Calculated properties

Ca–Fe pair (neutral atoms, isolated), head-on impact, CM-frame energies, lowest electronic state obtained | scalar-relativistic ωB97M-V (remark: not checked against measurements) | r_min(E = 1000 eV) 0.4988 Å | r_min(E = 3000 eV) 0.333 Å
a-In–Ga–Zn–O with cation ratio In:Ga:Zn = 2:2:1, O atom (of a hydroxyl; neighbours In at 2.17 Å (which has 5 O), In at 2.30 Å (6 O), In at 2.52 Å (6 O); H at 0.992 Å; 0.99 Å from the defect) at interstitial H (charge -1; as a hydroxyl; nearest metals In at 2.6 Å, Ga at 2.7 Å, In at 2.8 Å, In at 2.9 Å and In at 2.9 Å) | r2SCAN (remark: such values missed their lab check; a learned potential made the glass; the structure isn't a minimum in HSE06; metals trap two of the electrons, and in HSE06 such forms are almost never as stable as charge +1; includes a lasting rearrangement of the glass) | C_Q(¹⁷O) -4.18 MHz | EFG asymmetry parameter η 0.83